First-principles data

* Ni4YSi(130) surface [Cmmm], spin polarization neglected: DFT (r2SCAN) work function 4.25 eV
* In4AgCa(112) surface [Cmcm]: DFT (r2SCAN) work function 3.98 eV
* AuNb6Sb(211) surface [Pm-3]: DFT (r2SCAN) work function 3.94 eV
* Sn2Cu2Sr(310) surface [C2/m]: DFT (r2SCAN) work function 3.61 eV
* Rh4HoSi2(101) surface [Pnma]: DFT (r2SCAN) work function 4.47 eV
* Y3GeN2(001) surface [C2/m]: DFT (r2SCAN) work function 3.24 eV
* Ru2NbAl [Fm-3m], (110) surface: r2SCAN+rVV10 work function 4.57 eV
* InY2Ge2(210) surface [P4/mbm]: DFT (r2SCAN) work function 3.92 eV
* Pt2ThSi2(201) surface [P4/nmm]: DFT (r2SCAN) work function 3.67 eV
* Al3Pd4La2(130) surface [Cmce]: DFT (PBEsol) work function 3.49 eV
* In2CuLi2(0001) surface [R-3m]: DFT (r2SCAN) work function 2.55 eV
* ZnCoSb2(0001) surface [P-3m1], spin polarization neglected: DFT (r2SCAN) work function 4.11 eV
* WTa6(32-51) surface [R-3]: r2SCAN+rVV10 work function 4.35 eV
* ZnPtY(100) surface [Pnma]: DFT (r2SCAN) work function 2.92 eV
* Sc3ZnGa2 [P-3m1], (12-34) surface: DFT (r2SCAN) work function 3.59 eV
* half-Heusler BiPtSc(110) surface: r2SCAN+rVV10 work function 3.90 eV